crystal, space group, theory, remark, result
monoclinic Pd₂CuF₆, No. 14, r2SCAN, -, largest atomic moment 1.32 μB; magnetisation 0.00 T; lead of parallel spins over the best other order -67 meV per magnetic atom
orthorhombic TiNi₂BiO₆, No. 60, r²SCAN+U+rVV10, -, largest atomic moment 1.64 μB; magnetisation 0.00 T; lead of parallel spins over the best other order -27 meV per magnetic atom
Na4MoSe5, R-3m, r2SCAN, -, largest atomic moment 0.42 μB; magnetisation 0.02 T; size of the spin polarisation at Fermi level 78 %; lead of parallel spins over the best other order 9 meV per magnetic atom
tetragonal Sn₂S₁₄P₄, No. 139, r²SCAN+rVV10, the magnetic order is undecided, largest atomic moment 0.40 μB; magnetisation 0.04 T; lead of parallel spins over the best other order 0.0 meV per magnetic atom
trigonal GaPd₂Mn₂Ge, No. 164, r2SCAN, -, largest atomic moment 4.06 μB; magnetisation 1.01 T; size of the spin polarisation at Fermi level 3 %; lead of parallel spins over the best other order 55.7 meV per magnetic atom
tetragonal Ni₄CuO₅, No. 87, r²SCAN+U, -, largest atomic moment 1.65 μB; magnetisation 0.00 T; lead of parallel spins over the best other order -79 meV per magnetic atom
Fe7Si, Pm-3, r2SCAN, -, largest atomic moment 2.88 μB; magnetisation 2.21 T; size of the spin polarisation at Fermi level 39 %; lead of parallel spins over the best other order 125 meV per magnetic atom
tetragonal AlMn₂WC, No. 123, r2SCAN, -, largest atomic moment 2.86 μB; magnetisation 0.00 T; size of the spin polarisation at Fermi level 0.00 %; lead of parallel spins over the best other order -75.3 meV per magnetic atom
rhombohedral NbSc₂LaS₆, No. 146, r²SCAN+rVV10, the magnetic order is undecided, largest atomic moment 0.08 μB; magnetisation 0.00 T; size of the spin polarisation at Fermi level 50 %
Ir2CoSb, I4/mmm, r2SCAN, -, largest atomic moment 1.95 μB; magnetisation 0.43 T; size of the spin polarisation at Fermi level 12 %; lead of parallel spins over the best other order 88 meV per magnetic atom
monoclinic Sn₂ZnAgTa₂TiGe, No. 8, r2SCAN, the magnetic order is undecided, largest atomic moment 0.94 μB; magnetisation 0.00 T; size of the spin polarisation at Fermi level 0.00 %
monoclinic NbLaF₇, No. 4, HSE06+D3, the magnetic order is undecided, largest atomic moment 0.47 μB; magnetisation 0.00 T; lead of parallel spins over the best other order -1 meV per magnetic atom